Calculated properties

Crystal	System	Theory	Remark	EA (Arrhenius) for volatile product desorption at 250 °C [eV]	log10(ν_des / s⁻¹) of the gaseous product at 250 °C	log10 of the rate coefficient for desorption of the gaseous product in s⁻¹ at 250 °C
a-SiO₂ (4.1 OH/nm²)	reaction OH* + phenol → OPh* + H2O, 1.45 nm² surface unit cell, gas-phase pressure of 10 Pa	transition-state theory on r²SCAN+rVV10	not checked against measurements; one patch of a glass that a learned potential made; the slab has a lower form	0.47	15.6	11.1